Simulation summary

Compound	Symmetry	Method	Computed band gap [eV]
Y4SeS2	R-3m, No. 166	DFT-HSE06	0.00